Calculated properties

When HgZn2SSe2 (Cm) is calculated with PET-MAD-S 1.6 (machine-learned potential), the bulk modulus B is 59 GPa.
We ran hybrid DFT (HSE06) on ScBiS3 (R3c) (uniaxial [1-100] strain of +1.6%) and found that its mean transverse normal strain is -0.533 %.
When Cs2KMoCl6 (Fm-3m) is calculated with hybrid DFT (HSE06) (remark: without LO-TO splitting), the highest phonon wavenumber at q = 0 (without LO–TO splitting) is 306 cm^-1.
When Ag2CdGeSe2S2 (C2) is calculated with DFT (r2SCAN), the mean separation ⟨d⟩ between sulfur and its 4 closest neighbors is 2.464 Å and the mean separation ⟨d⟩ between selenium and its 4 closest neighbors is 2.598 Å.